Computed values

MgLu2TiO6(010) surface (P2_1/c), 5.5 Å slab / r²SCAN+rVV10 / E_vac − E_VBM: 6.08 eV
ScPtNiGa (P-6m2) / MACE-MPA-0 (machine-learned potential) / bulk modulus B0: 129 GPa
ZrTi5(10-10) surface (P-62m), 13.3 Å slab / r²SCAN / γ_surf: 2.12 J m⁻²
YRhPO (P4/nmm), (100) surface, 3.9 Å film / MS-B86bl (remark: doubtful) / near-Fermi-level density of states (DOS, window half-width ≈ 0.2 eV): 0.863 states/eV per atom
MnCuGa (P-62m) / vdW-DF-cx (remark: doubtful: it includes the strain energy of another functional's geometry) / formation enthalpy: 0.01 eV atom⁻¹
W2Pd3Pt3 (C222) / MACE-MPA-0 (machine-learned potential) / atomic volume: 15.3 Å³/atom
LaYMg2Cd4 (P4/mmm) / SevenNet-0 (machine-learned potential) / Hill-averaged shear modulus GH: 12.40 GPa / polycrystalline Young's modulus (Hill): 34.37 GPa / single-crystal elastic constant C11: 69.80 GPa / single-crystal elastic constant C12: 36.16 GPa / single-crystal elastic constant C13: 44.61 GPa / single-crystal elastic constant C33: 61.68 GPa
Ga4BP5(11-20) surface (R3m), 5.6 Å slab / HISS / electron affinity: 4.63 eV
In2PSb(100) surface (Ima2), 10.9 Å slab / GGA-PBEsol / E_vac − E_VBM: 4.76 eV
Pt2Ga2Al(11-20) surface (P-3m1), 12.7 Å slab / rev-vdW-DF2 / WF: 5.00 eV
CaMg5La2 (I4/mmm), (100) surface, 9.9 Å film / HSE / calculated electronic band gap: 0.00 eV
Mg2Cd3Se2Te3 (I-4m2) / GGA-PBEsol / hole conductivity effective mass (directional harmonic mean): 0.271 m_e / Hill-averaged shear modulus GH: 13.25 GPa / polycrystalline Young's modulus (Hill): 36.04 GPa / single-crystal elastic constant C11: 65.77 GPa / single-crystal elastic constant C12: 25.98 GPa